At the SevenNet-0 (machine-learned potential) level, tetragonal Zr₂Sn₂O (P4/mmm, No. 123) shows a formation energy from the elements of -1.05 eV/atom.
According to DFT (LDA), NbCu2 (P6/mmm) has a formation energy from the elements of -0.04 eV/atom.
At the PET-OMat-S (machine-learned potential) level, monoclinic Ag₂Mn₃Ru (Pm, No. 6) (remark: doubtful) shows a formation energy from the elements of 0.36 eV/atom.
At the r2SCAN+rVV10 level, tetragonal CuPt₁₂Re₃ (P4/mmm, No. 123) (remark: doubtful: it includes the strain energy of another functional's geometry) shows a formation energy from the elements of 0.03 eV/atom.
According to PET-MAD-S 1.6 (machine-learned potential), tetragonal MoZr₂Cd (P4/mmm, No. 123) has a formation energy from the elements of -0.15 eV/atom.
At the DFT-HSE06 level, rhombohedral Mo₃Nb₂ (R-3m, No. 166) shows a formation energy from the elements of -0.13 eV/atom.
At the OFR2 level, trigonal Mo₅WN₃ (P3m1, No. 156) (remark: doubtful: it includes the strain energy of another functional's geometry) shows a formation energy from the elements of -0.37 eV/atom.
At the vdW-DF-C09 level, tetragonal WZr₄C₄ (I4/m, No. 87) shows a formation energy from the elements of -0.80 eV/atom.
At the DFT-r2SCAN level, tetragonal GaTi₃ (I4/mmm, No. 139) shows a formation energy from the elements of -0.35 eV/atom.
At the DFT (LDA) level, rhombohedral Al₃Ga₂InAs₆ (R3, No. 146) shows a formation energy from the elements of -0.36 eV/atom.
At the DFT-r2SCAN level, hexagonal CoZr₂Si₃ (P6₃/mmc, No. 194) shows a formation energy from the elements of -0.68 eV/atom.
According to PET-OMat-S (machine-learned potential), Pd9NiSb2 (P4/mmm) has a formation energy from the elements of -0.26 eV/atom.
At the mBEEF level, trigonal MoTiSi₂C₄ (P3m1, No. 156) shows a formation energy from the elements of 0.07 eV/atom.
At the DFT (LDA) level, orthorhombic SnInCu₂ (Pmmn, No. 59) (initial space group Pmmn) (remark: doubtful: it includes the strain energy of another functional's geometry) shows a formation energy from the elements of 0.07 eV/atom.
According to DFT-r2SCAN, monoclinic ReRbO₃Cl (P2₁/m, No. 11) has a formation energy from the elements of -1.65 eV/atom.
According to RPA@r2SCAN, trigonal Hf₂NbSiC₄ (P3m1, No. 156) has a formation energy from the elements of -0.09 eV/atom.
According to TPSS, hexagonal AgZr₃Hf₃Sb₂ (P-62m, No. 189) (remark: doubtful: it includes the strain energy of another functional's geometry) has a formation energy from the elements of -0.44 eV/atom.
According to RPA@r2SCAN, hexagonal Ag₅Pt (P-62m, No. 189) (remark: doubtful: it includes the strain energy of another functional's geometry) has a formation energy from the elements of 0.00 eV/atom.
According to DFT-PBEsol, orthorhombic InAgS₂ (Amm2, No. 38) has a formation energy from the elements of -0.35 eV/atom.
At the DFT (LDA) level, orthorhombic AuKSe (Cmcm, No. 63) (remark: doubtful: it relaxed to a cell whose proportions differ from the given one's by over 8%) shows a formation energy from the elements of -0.67 eV/atom.
At the DFT-PBEsol level, monoclinic Cu₂UP₂O₁₀ (C2/m, No. 12) shows a formation energy from the elements of -2.04 eV/atom.
At the optB88-vdW level, tetragonal ZnIr₃W₂ (P4/mmm, No. 123) (remark: doubtful: it includes the strain energy of another functional's geometry) shows a formation energy from the elements of -0.31 eV/atom.
According to DFT-HSE06, cubic PtBa₄ (Pm-3m, No. 221) has a formation energy from the elements of -0.42 eV/atom.
According to SevenNet-l3i5 (machine-learned potential), PdPt3Si8 (Pm-3m) has a formation energy from the elements of -0.41 eV/atom.
According to DFT-HSE06, rhombohedral Ru₅Nb₂ (R-3m, No. 166) has a formation energy from the elements of 0.17 eV/atom.
At the AM05 level, orthorhombic Hg₄Y₂Ba (Immm, No. 71) (remark: doubtful: it includes the strain energy of another functional's geometry) shows a formation energy from the elements of -0.57 eV/atom.
According to SevenNet-0 (machine-learned potential), cubic SnCoIrV (F-43m, No. 216) has a formation energy from the elements of -0.19 eV/atom.
According to DFT (LDA), triclinic C₂₄H₁₀F₂₄N₁₀Ir₂ (P-1, No. 2) (remark: doubtful: it includes the strain energy of another functional's geometry) has a formation energy from the elements of -0.86 eV/atom.
According to DFT-PBEsol, Ru3Ni7 (C2/m) has a formation energy from the elements of 0.13 eV/atom.
At the DFT-r2SCAN level, triclinic ZnBeSiGeAs₄ (P1, No. 1) shows a formation energy from the elements of -0.25 eV/atom.
At the SevenNet-0 (machine-learned potential) level, monoclinic NbBiSr₂O₆ (C2/m, No. 12) shows a formation energy from the elements of -2.47 eV/atom.
At the optB88-vdW level, TaRu3 (Pm-3m) shows a formation energy from the elements of -0.21 eV/atom.